DFT results

- monoclinic ZrO2 [P21/c], La on Zr's site next to interstitial H, charge -1, spin 1/2, about C1 symmetry, nucleus: Zr with 7 O at 2.14 to 2.23 Å and 1 H at 2.37 Å, with the most spin: HSE06 (remark: this charge is never the stable one) Voronoi atomic spin population ρ 0.383 electrons, s-orbital spin population in the atom's PAW sphere 0.029 electrons, d-orbital spin population in the atom's PAW sphere 0.277 electrons, f-projected spin magnetization within the atom's PAW sphere 0.001 electrons
- HfO2 [Pca2_1], complex formed by a tantalum atom occupying a hafnium lattice site and a zirconium atom occupying a hafnium lattice site, charge -1, spin 1, about C1 symmetry, nucleus: Hf with 7 O at 2.05 to 2.23 Å, 3.42 Å from the atom with the most spin: PBEsol on HSE06 geometries (remark: hardly checked against measurements for such a metal; the electron may be partly the host's own; the isotropic part lacks core polarization) isotropic hyperfine coupling constant of ¹⁷⁷Hf 10.7 MHz, ¹⁷⁷Hf anisotropic hyperfine parameter b (A∥ = a + 2b) 0.26 MHz
- amorphous In-Ga mixed oxide with a molar In-to-Ga ratio of 1:5, Ga atom (bonded to 5 O; 2.74 Å from the defect) at interstitial H (charge +1; as a hydroxyl; nearest metals Ga at 2.3 Å, Ga at 2.5 Å, Ga at 2.7 Å, In at 2.9 Å and In at 3.1 Å): LAK on r2SCAN geometries (remark: such values missed their lab check; a learned potential made the glass) quadrupole interaction constant C_Q of the ⁷¹Ga nucleus 12.5 MHz
- MgO, sulfur interstitial, in the lowest form on its migration path: r2SCAN (remark: a rival form or path lies close; not checked against measurements) defect relaxation volume in charge state +2 at EF = E_VBM 30.1 Å³, Ω_rel for q = +2 with EF at the conduction-band minimum 49.7 Å³
- wurtzite GaN [P63mc], B on Ga's site next to Be on Ga's site, in its lowest form at each charge: r2SCAN (remark: the pair may not be bound; not checked against measurements) lowest principal elastic dipole moment at charge -1 and EF = Ev (positive sign: defect expands the lattice) -26.4 eV, intermediate principal component of the defect elastic dipole in charge state -1, Fermi energy at the valence-band maximum, positive for a defect that expands the host -25.4 eV, largest principal value of the elastic dipole tensor in charge state -1 with the Fermi level at the VBM (positive for lattice expansion) -21.1 eV
- hydrolytic Ge–N bond cleavage with H3O⁺ in acidic aqueous solution (oxidised germanium nitride surface modelled as a GeF3-NH2 cluster), 3 further explicit waters, etchant at 1 mol/L, associative path: ωB97M-V/C-PCM//B3LYP-D4 (remark: this method missed its lab check; in ωB97M-V/SMD it lies below a neighboring minimum, so is no barrier from that side) Gibbs energy ΔG of transition state 2 (transfer of hydrogen) relative to the infinitely separated reactants at 25 °C 16.8 kJ/mol
- clean (111) surface of copper, surface Cu atom (bonded to 6 Cu, and to 2 O of the adsorbate; 1.0 Å above the adsorbate-free surface's top heavy atom) beside the adsorbed product of the step O2 → O* + O* (O2 dissociates at its O-O bond), coverage 1.14 per nm²: r2SCAN on r2SCAN+rVV10 geometries (remark: the product may have lower forms) initial-state Bader charge of Cu (no core hole) 0.65 e, Bader charge of Cu with the core hole (hole charge included) 1.11 e
- hydroxylated α-cristobalite SiO2(101) (single silanols, 4.9 OH/nm²), band of the O-H stretch of OH bonded to Si (one mode per cell) at the reacting site before the step Mg-O-H* + HfCl4 → Mg-O-HfCl3* + HCl (earlier: MgCp2 binds at O-H and loses Cp as CpH, then H2O replaces the grafted group's Cp with OH, releasing CpH), 1.6 nm² cell: r2SCAN+rVV10 (remark: not checked against measurements; other bonds also changed, which the equation doesn't show) IR intensity per cell from the dynamic dipole normal to the surface 4.6 km/mol
- interstitial O defect in the near-interface region of an amorphous HfO2/monolayer WS2 stack, 0.3 Å into the monolayer WS2 from interface 1, bonded to 3 Hf at charge +1, bonded to 3 Hf at charge -2: r2SCAN+rVV10 (remark: one site in one model; shallow levels aren't counted; includes a wider rearrangement of the stack; the defect moves or rebonds away from this site; its depth differs with its charge) energetically favoured charge state with the Fermi level at the valence-band maximum of single-layer WS2 0.00 e, thermodynamically stable charge state q at EF = Ec of monolayer WS2 -2 e
- (2×1) dimer reconstruction of silicon (100) bearing one chemisorbed hydrogen atom on each dimer atom, reaction Si-H* + SiH(NMe2)3 → Si-NMe2* + SiH2(NMe2)2 (ligand's swap with surface hydrogen), 1.18 nm² cell: HSE06-D3(BJ)//r2SCAN+rVV10 (remark: not checked against measurements) E_ads before reaction (negative = bound) -0.67 eV, ΔE_rxn (separated reactants → separated products) 0.08 eV, energy of the adsorbed products relative to the separated reactants, prior to desorption -0.35 eV, desorption energy E_des of the gaseous product 0.42 eV
- diamond (C), substitutional palladium, net spin 0 μB at charge +2 and 1 μB at charge +1: r2SCAN (remark: the carrier changes its orbital on the way; such barriers missed their lab check, and real ones can be far lower) classical h⁺ capture barrier (CCD curve crossing, q_initial = +1) 0.19 eV, Eb (Marcus), hole capture, q = +1 0.19 eV
- CH2CCHNCH2 adsorbed on Al/Cu-terminated θ-CuAl2(101): detailed balance with unit sticking on rev-vdW-DF2 (remark: this method missed its lab check on binding energies) log10 k_des (s⁻¹) at 200 °C -8.6, log10 k_des (s⁻¹) at 300 °C -3.7, log10 k_des (s⁻¹) at 400 °C -0.3
- the gas-phase addition MoO2(acac)2 + HI → MoO(acac)2(OH)I, acac: acetylacetonate: r2SCAN-D4//ωB97X-D3(BJ) (remark: not checked against measurements) singlet TS enthalpy relative to isolated reactants (T = 298 K) 31.8 kJ/mol
- Si0.5Ge0.5(100)-(2 × 1) with singly H-capped dimer atoms and 3.3 × 10¹⁴ cm⁻² of added O, recoil ejection of SiH from the surface, kick along the outward normal to the group SiH as a whole, which has 1 Si-Ge and 2 Si-O bonds to the surface and whose Si lies 1.36 Å below the highest atom, 1.22 nm² cell at 0 K: r2SCAN molecular dynamics (remark: not checked against measurements) recoil ejection threshold 15.2 eV, threshold recoil energy as a multiple of the removal energy without relaxation 1.39
- ZnO, manganese atom occupying a zinc lattice site, neutral, 5 unpaired electrons, averaged over directions: PBEsol (partly with r2SCAN force constants) + T-matrix and Boltzmann transport (remark: the same calculation in r2SCAN missed its lab check; leaves out scattering by the defect's spin or reorientation) number density of defects degrading the 300 K lattice thermal conductivity by 10% 1.1e+20 cm⁻³
- wurtzite AlN [P63mc], Hf on Al's site next to Zn on Al's site, charge -1, spin 1/2, about Cs symmetry, nucleus: N with 4 Al at 1.87 to 1.90 Å, 3.66 Å from the atom with the most spin, mean of 2 alike: HSE06 (remark: the sign means little, as η is near 1) ¹⁴N nuclear quadrupole coupling constant -0.12 MHz, quadrupolar asymmetry parameter ηQ 0.99